Computed values

## tetragonal ordered Zr₂Sn₀.₂₅Ge₀.₇₅ [I4mm]
HSE12s results
theoretical energy band gap: 0.00 eV

## hexagonal IrSb [P6₃/mmc], under uniaxial strain of +3.6% in the [11̄00] direction, other dimensions fixed
HSE06 hybrid DFT results
theoretical energy band gap: 0.00 eV